First-principles data

Compound & Space group & Case & Theory & Remark & Energy of formation [eV] \\
\hline
MoWNb$_{2}$Si$_{8}$ & #35 & neutral tungsten-on-silicon antisite (WSi) (next to 1 Mo, 4 Nb and 5 Si), 36-atom supercell, elemental reference states & PBEsol & - & 3.0 \\
Ru2Rh & P-3m1 & neutral Ru-on-Rh antisite, 54-atom cell, Rh-rich & SevenNet-0 (machine-learned potential) & - & -0.4 \\
AlGa$_{3}$Pd$_{4}$Sr$_{2}$ & #115 & neutral missing strontium atom (VSr), 40-atom supercell, elemental reference states & r²SCAN+SOC & doubtful & 3.2 \\
PbLaCsF$_{6}$ & #143 & neutral lanthanum self-interstitial (La$_{\mathrm{i}}$), 27-atom supercell, elemental reference states & r2SCAN & - & -0.8 \\
Zn$_{2}$CsBO$_{3}$Cl$_{2}$ & #155 & neutral missing cesium atom (VCs), 36-atom supercell, elemental reference states & HSE06 & doubtful: it includes the strain energy of another functional's geometry & 6.2 \\
CuGeO$_{3}$ & - & neutral missing oxygen atom (VO) (site 2 of 3) in a sheet, 30-atom supercell, elemental reference states & PBEsol & not the ground state; doubtful & 2.7 \\
Ba2MgSeO6 & Fm-3m & neutral O vacancy, 40-atom cell, from the pure elements & WC & doubtful: it includes the strain energy of another functional's geometry & 1.9 \\
Zn$_{2}$Cu$_{2}$Sr$_{3}$As$_{4}$ & #164 & neutral missing arsenic atom (VAs) (4-fold site), 33-atom supercell, elemental reference states & PBEsol & - & 2.8 \\